When a free-standing 1.4 nm thick (111) film of Co (Fm-3m) (7 atomic layers) is calculated with PBEsol (remark: not checked against measurements), the excess energy over the bulk crystal (0 K) is 0.230 eV/atom and the excess energy per nominal surface area (0 K) is 2.48 J/m².
When a free-standing 1.65 nm diameter [010] nanowire of NiSi (Pnma) (60 atoms per repeat, as Ni30Si30) is calculated with PBEsol on rescaled r2SCAN geometries (remark: not checked against measurements; partly reconstructed from the ideal cut), the excess energy over the bulk crystal (0 K) is 0.412 eV/atom and the excess energy per nominal surface area (0 K) is 2.30 J/m².
We ran RPBE on rescaled r2SCAN geometries on a freestanding 4.12 nm (0001) film of hexagonal WC (P-6m2, #187) (29 atomic layers, both faces W-terminated) (remark: not checked against measurements) and found that its excess energy over the bulk crystal (0 K, surplus atoms referred to W metal) is 0.100 eV/atom and its excess energy per nominal surface area (0 K, surplus atoms referred to W metal) is 3.13 J/m².
We ran RPBE on rescaled r2SCAN geometries on a free-standing 0.45 nm thick (100) film of IrAl (Pm-3m) (3 atomic layers, both faces Al-terminated) (remark: not checked against measurements) and found that its excess energy over the bulk crystal (0 K, surplus atoms referred to Al metal) is 0.513 eV/atom and its excess energy per nominal surface area (0 K, surplus atoms referred to Al metal) is 1.34 J/m².
When an unsupported nanowire of diameter 1.33 nm with its axis along [110], made of cubic Au (Fm-3m, #225) (23 atoms per repeat) is calculated with RPBE on rescaled r2SCAN geometries (remark: not checked against measurements), the excess energy over the bulk crystal (0 K) is 0.205 eV/atom and the excess energy per nominal surface area (0 K) is 0.60 J/m².
When a freestanding 0.72 nm (100) film of cubic Cu (Fm-3m, #225) (4 atomic layers) is calculated with PBEsol on rescaled r2SCAN geometries (remark: not checked against measurements), the excess energy over the bulk crystal (0 K) is 0.357 eV/atom and the excess energy per nominal surface area (0 K) is 1.80 J/m².
We ran r2SCAN on an unsupported nanowire of diameter 1.21 nm with its axis along [100], made of orthorhombic TiSi2 (Fddd, #70) (with a the shortest axis and c the longest, 39 atoms per repeat, as Ti13Si26) (remark: not checked against measurements; partly reconstructed from the ideal cut) and found that its excess energy over the bulk crystal (0 K) is 0.543 eV/atom and its excess energy per nominal surface area (0 K) is 1.88 J/m².
When a free-standing 0.55 nm diameter [100] nanowire of Al (Fm-3m) (6 atoms per repeat) is calculated with PBEsol on rescaled r2SCAN geometries (remark: not checked against measurements; partly reconstructed from the ideal cut), the excess energy over the bulk crystal (0 K) is 0.931 eV/atom and the excess energy per nominal surface area (0 K) is 1.28 J/m².
When a free-standing 0.72 nm thick (110) film of Al3Sc (Pm-3m) (5 atomic layers, both faces Al-terminated) is calculated with PBEsol on rescaled r2SCAN geometries (remark: not checked against measurements), the excess energy over the bulk crystal (0 K, surplus atoms referred to Al metal) is 0.426 eV/atom and the excess energy per nominal surface area (0 K, surplus atoms referred to Al metal) is 1.45 J/m².
When an unsupported nanowire of diameter 1.56 nm with its axis along [111], made of cubic AlRu (Pm-3m, #221) (74 atoms per repeat, as Al37Ru37) is calculated with PBEsol on rescaled r2SCAN geometries (remark: not checked against measurements), the excess energy over the bulk crystal (0 K) is 0.577 eV/atom and the excess energy per nominal surface area (0 K) is 2.72 J/m².
When a free-standing 3.96 nm thick (110) film of CuAl2 (I4/mcm) (37 atomic layers, both faces Al-terminated and cut 1.35 Å above the next Al layer) is calculated with RPBE on rescaled r2SCAN geometries (remark: not checked against measurements), the excess energy over the bulk crystal (0 K, surplus atoms referred to Al metal) is 0.045 eV/atom and the excess energy per nominal surface area (0 K, surplus atoms referred to Al metal) is 0.96 J/m².
When a free-standing 0.8 nm diameter [110] nanowire of RhAl (Pm-3m) (16 atoms per repeat, as Al8Rh8) is calculated with RPBE on rescaled r2SCAN geometries (remark: not checked against measurements), the excess energy over the bulk crystal (0 K) is 0.908 eV/atom and the excess energy per nominal surface area (0 K) is 2.14 J/m².
We ran r2SCAN on a freestanding 1.24 nm (110) film of cubic CoSi (P2_13, #198) (24 atomic layers, both faces Si-terminated and cut 0.58 Å above the next Co/Si layer) (remark: not checked against measurements; magnetic here, unlike the bulk, perhaps spuriously) and found that its excess energy over the bulk crystal (0 K) is 0.222 eV/atom and its excess energy per nominal surface area (0 K) is 2.09 J/m².
We ran r2SCAN on rescaled PBEsol geometries on a freestanding 2.4 nm (110) film of cubic AlCo (Pm-3m, #221) (12 atomic layers) (remark: not checked against measurements) and found that its excess energy over the bulk crystal (0 K) is 0.142 eV/atom and its excess energy per nominal surface area (0 K) is 2.43 J/m².
We ran r2SCAN on an unsupported nanowire of diameter 0.96 nm with its axis along [110], made of tetragonal NbAs (I4_1md, #109) (20 atoms per repeat, as Nb10As10) (remark: not checked against measurements; partly reconstructed from the ideal cut) and found that its excess energy over the bulk crystal (0 K) is 0.828 eV/atom and its excess energy per nominal surface area (0 K) is 1.79 J/m².